First-principles data

PBE0-D3(BJ)//ωB97X-D3(BJ) predicts that the gas-phase electron-impact dissociative ionization IrH2Cl2 + e⁻ → H⁺ + IrHCl2 + 2e⁻ (remark: not checked against measurements) has a 0 K thermochemical threshold energy of 16.32 eV. r²SCAN gives an O atom (bonded to 4 In; 3.85 Å from the defect) at interstitial H (charge -1; as a hydroxyl; nearest metals In at 2.6 Å, In at 2.6 Å, In at 3.2 Å, Ga at 3.2 Å and In at 3.3 Å) in a-InGaO (In:Ga = 3:1) (remark: not checked against measurements; a learned potential made the glass; it may ionize in a larger cell; metals trap two of the electrons, and in HSE06 such forms are almost never as stable as charge +1; without the cell's charged background, about 0.2 eV higher per unit of positive charge; with the core hole its sign may differ) an O 1s binding energy shift in the initial-state approximation, relative to the O mean in the pristine film of -0.23 eV and an initial-state contribution to the O 1s binding energy shift, referenced to the same atom with no defect present of -0.01 eV.